Crystal  System  Functional  Remark  Shortest bond from adsorbate I to surface Rh [Å]  Shortest bond from adsorbate I to surface Al [Å]  Longest Al-I bond length within the adsorbate [Å]
AlI3 on the Al/Rh-terminated (110) surface of RhAl at an initial F coverage of 11.9 atoms nm⁻²  1.01 nm² cell  rev-vdW-DF2  the surface itself rearranges; the layer rearranges into a lower form than its reference; an adsorbed state may be short-lived; it may split as it lands; the layer has a lower arrangement that the search missed; may include a further rebuilding of the surface  2.82  3.22  2.58